Simulation summary

Bi2 Cs1 K1 Rb4 (space group P-6m2) / HSE06 / theoretical energy gap 0.1 eV
Cd1 Li1 Pd1 (space group P3m1) / r2SCAN / ε2^inter(3 eV) 8.7 / ε2^inter(5 eV) 3.4
O6 Pd1 Te1 Tl1 (space group P-31c) / r2SCAN / principal EFG component Vzz at the Tl site -5.87 ×10²¹ V/m² / asymmetry parameter η of the Tl EFG tensor 0.00 / principal EFG component Vzz at the Te site 3.37 ×10²¹ V/m² / asymmetry parameter η of the Te EFG tensor 0.00 / principal EFG component Vzz at the O site -14.3 ×10²¹ V/m² / asymmetry parameter η of the O EFG tensor 0.18
Cu5 Fe1 (space group Amm2) / r2SCAN / heat of formation 0.1 eV/atom
Br6 Ge1 In2 Sn1 (space group P4mm) / r²SCAN+rVV10 / principal EFG component Vzz at the In site 0.27 ×10²¹ V/m² / asymmetry parameter η of the In EFG tensor 0.92 / In NQCC (absolute value) 5.07 MHz / highest ν_NQR(In) 0.784 MHz / principal EFG component Vzz at the Sn site -3.88 ×10²¹ V/m² / asymmetry parameter η of the Sn EFG tensor 0.00
Cs1 F5 Rb1 Zn1 (space group Pmmm) / r2SCAN / net magnetic moment μ 0.0 μB/atom
Cu1 La2 Zn1 (space group P4/mmm) / r2SCAN / ε2^inter(3 eV) 7.8 / ε2^inter(5 eV) 7.2
FeGeSbO6 (space group P-31c) / HSE06 / theoretical energy gap 3.5 eV